At the r2SCAN+rVV10 level, an As3≡Ga• dangling bond near the Al2O3/In0.5Ga0.5As(110) interface (1.2 Å into the In0.5Ga0.5As from interface 1, the upper (110) face of In0.5Ga0.5As against Al2O3, total charge 0, reaction: Ga-H + H2O → Ga-OH + H2) (remark: one path at one site in one model; not checked against measurements) shows a ΔE‡ (forward) of 0.82 eV. According to ωB97M-V/C-PCM//B3LYP-D4, the hydrolytic cleavage of the Si–O bond in aqueous Si(OH)3-OH (1 further explicit water, in pure water, associative path) (remark: this method missed its lab check) has an activation free energy at 25 °C (largest rise from the reactants or any earlier minimum) of 108.1 kJ mol⁻¹ and a per-bond log10 TST rate (rate in s⁻¹) in water alone at T = 25 °C of -6.1. At the ωB97M-V/SMD//B3LYP-D4 level, the aqueous cleavage of the Si-O bond of Si(NH2)3-OSiH3 (a cluster model of silicon oxynitride) by OH⁻ with N(CH3)4⁺ (3 further explicit waters, etchant at 1 mol/L, its parts already together, associative path) (remark: this method missed its lab check) shows an electronic energy change on forming the reactant complex from the isolated reactants of -44.6 kJ mol⁻¹, an electronic energy ΔE of transition state 1 (hydrogen transfer and Si–O bond formation) referenced to the free reactants of -15.7 kJ mol⁻¹, an Eel(adduct intermediate) − Eel(separated reactants) of -65.5 kJ mol⁻¹, an electronic energy change from the isolated reactants to transition state 2 (Si-O bond dissociation) of -41.4 kJ mol⁻¹ and an electronic energy of the product complex relative to the isolated reactants of -77.6 kJ mol⁻¹. At the RPBE//rev-vdW-DF2 level, CH3CH(CH3)OH adsorbed on Mo(110) precovered with 1.1 PhMe per nm² (1.75 nm² cell) (remark: the same calculation in rev-vdW-DF2 missed its lab check on clean surfaces; the clean surface's cell may differ in width) shows a ΔΔE_ads vs. clean surface (positive = weaker binding) of 0.08 eV. According to DFT-HSE06, Sc on Zr's site in monoclinic ZrO2 (space group P21/c) (net spin 2 μB at charge +1 and 1 μB at charge 0, in a metastable form at charge 0) (remark: the same atoms are lower as another defect) has a total mass-weighted distortion ΔQ (+1/0) of 2.70 amu^½ Å and a max. atomic displacement, +1/0 of 0.22 Å. According to DFT-HSE06, ruthenium at an interstitial site in 4H-SiC (space group P63mc) (net spin 0 μB at charge +2 and 1 μB at charge +1) (remark: such values missed their lab check) has a full width at half maximum of the emission band at 0 K for hole capture at charge +1 of 0.41 eV. At the LAK on r2SCAN geometries level, Zn2SnO4 (P4122) with W on 25% of the Sn sites (3.1×10²¹ cm⁻³) (periodic array of neutral dopants, at the undoped r2SCAN lattice, no spin-orbit coupling) (remark: not checked against measurements; dopant states pin the Fermi level, so the carrier count is an estimate) shows a shift ΔE of the lowest CBM-derived majority-spin level upon doping of 0.041 eV, a spectral weight of the lowest CBM-derived majority-spin level of 31 %, a 2nd-lowest majority-spin CBM sublevel shift (doped minus undoped) of 0.282 eV and a spectral weight of the second-lowest level into which the conduction band edge splits, majority spin of 62 %. At the DFT-r2SCAN level, interstitial Cl in amorphous In-Ga-Zn oxide (In:Ga:Zn = 1:1:4) (at a site where it rests at charge -1 as a chloride ion, with Cl bonded to Zn at 2.45 Å, Zn at 2.49 Å, Zn at 2.65 Å, Zn at 2.76 Å, Fermi level at the conduction band minimum, against ½Cl2) (remark: a learned potential made the glass; not checked against measurements; one site in one model; includes a lasting rearrangement of the glass) shows a formation energy in charge state -1 of -1.03 eV. According to HSE06 on r2SCAN geometries, an O atom (bonded to 3 In and 1 Ga; 2.58 Å from the defect) at an O vacancy with one H 3.2 Å away (charge -1; as H on metal; the missing O was bonded to 4 In; the metals nearest to the vacant site are In at 1.8 Å, In at 1.8 Å, In at 2.4 Å, In at 3.8 Å and In at 3.8 Å) in In-Ga-O in the amorphous phase (In:Ga at. ratio 3:1) (remark: such values missed their lab check; a learned potential made the glass; metals trap two of the electrons, and in HSE06 such forms are almost never as stable as charge +1) has a ¹⁷O QCC (C_Q) of -3.64 MHz. According to DFT-r2SCAN, the recoil ejection of AlH from the surface of clean Al(111) + 3.6 H/nm² (kick along the outward normal to the group AlH as a whole, which has 6 Al-Al bonds to the surface and whose Al lies 1.61 Å below the highest atom, 0.83 nm² cell at 0 K) (remark: this method missed its lab check on differences between elements' cohesive energies) has an unrelaxed removal energy of neutral AlH (all atoms fixed) of 3.17 eV. According to PBEsol ΔSCF on r2SCAN+rVV10 geometries, a surface Ga atom (bonded to 3 O, and to O of the adsorbate; 0.1 Å below the adsorbate-free surface's top heavy atom) beside the adsorbed product of the step H2O → OH* + H* (H2O dissociates at a bond to H) on pristine (010) facet of β-phase Ga2O3 (coverage 0.73 per nm²) (remark: its lab check passed, but had no case like this; the surface is metastable, as it has a lower form; its calibration, in a metal, may not carry over; the product may have lower forms) has an EB(Ga 2p3/2) (adsorbate-free surface E_vac = 0, calibrated to one experimental line) of 1123.66 eV. At the HISS level, the vacancy-hydrogen pair (V_O–H_i) in baddeleyite-type HfO2 (on the O site with 3 Hf neighbours at a mean 2.08 Å, net spin 0 μB at charge +3 and 1 μB at charge +2) (remark: one charge is never the lowest (negative U); the pair isn't bound at some charges; such barriers missed their lab check, and real ones can be far lower) shows a Marcus barrier height for electron trapping at the defect with charge +3 of 0.22 eV.